Simulation summary

1. GePd2Sr2 (space group #43), (111) face, outermost layer a half-occupied layer of SrPd, subsurface Sr: r²SCAN work function 2.59 eV
2. Nb4S8V (space group #194), (0001) face, outermost layer V, subsurface 4 S: r²SCAN work function 3.09 eV
3. Ag16Ca6N (space group #229), (211) face, outermost layer 2 Ag, subsurface Ca2Ag2: r²SCAN work function 3.38 eV
4. O17Sr5Ta5 (space group #58), (110) face, outermost layer O, subsurface O, O, Sr (out of SrO), O, Sr, TaO, TaO2 and SrO: r²SCAN work function 3.50 eV
5. IrPPr (space group #109), (101) face, outermost layer Pr, subsurface Ir: r²SCAN work function 2.61 eV
6. hexagonal Sb2Te (space group P-3m1), (0001) surface, ending in Te over Sb: r2SCAN+rVV10 work function 4.48 eV
7. KNbS2 (space group #194), (10-10) face, outermost layer S, subsurface KNb: r²SCAN work function 3.25 eV
8. Ag4P10Sn (space group #160), (0001) face, outermost layer Ag, subsurface 3 P: r²SCAN work function 5.14 eV
9. AuS2Ta14 (space group #148), (01-12) face, outermost layer Ta, subsurface Ta: r²SCAN work function 3.95 eV
10. stannite copper zinc germanium selenide, (110) face, outermost layer Cu2Se2, subsurface ZnGeSe2: r²SCAN work function 5.56 eV
11. LaMnCoSi2 (space group I-4m2), (101) surface, ending in La over Co: r²SCAN work function 1.95 eV
12. MoSn2 (space group #180), (0001) face, outermost layer Sn, subsurface 2 Mo: r²SCAN work function 4.56 eV
13. InOY3 (space group #40), (001) face, outermost layer Y, subsurface Y and O: r2SCAN+rVV10 work function 3.48 eV
14. BaCuIr2 (space group #160), (0001) face, outermost layer Ba, subsurface Ir: r²SCAN work function 2.74 eV
15. copper germanium telluride (space group #44), (101) face, outermost layer 2 Te, subsurface Te: r2SCAN+rVV10 work function 5.48 eV
16. B2CoFe (space group #38), (100) face, outermost layer CoB, subsurface FeB: r²SCAN work function 5.00 eV